DFT results

Within r2SCAN+rVV10 with HSE06 band edges, a Li atom occupying an As lattice site (Li_As) in monoclinic As2Se3 (P21/c, No. 14) (on the 4e site with 3 Se neighbours at a mean 2.42 Å) (remark: such peaks were too low in GaN) is found to have a vertical emission energy for radiative electron capture by the -1 state of 0.69 eV.
Within r2SCAN with HSE06 band edges, a Mn atom occupying a Ga lattice site (Mn_Ga) in ordered Ga0.125Al0.875N (Cm, No. 8) (an ordered alloy) (remark: such peaks were too low in GaN; this method missed its lab check on levels) is found to have an emission peak energy for radiative hole capture in charge state -1 of 1.93 eV.
Within r2SCAN with HSE06 band edges, a Pt atom occupying a Nb lattice site (Pt_Nb) in ferroelectric LiNbO3 (R3c, No. 161) (remark: such peaks were too low in GaN) is found to have a vertical emission energy for radiative electron capture by the 0 state of 2.43 eV.
An As atom occupying an O lattice site (As_O) in ferroelectric SrBi2Ta2O9 (on the 8b site with 1 Ta neighbours at a mean 1.89 Å) was studied in r2SCAN with HSE06 band edges (remark: such peaks were too low in GaN; this method missed its lab check on levels), where its emission peak energy for radiative hole capture in charge state -1 equals 1.58 eV.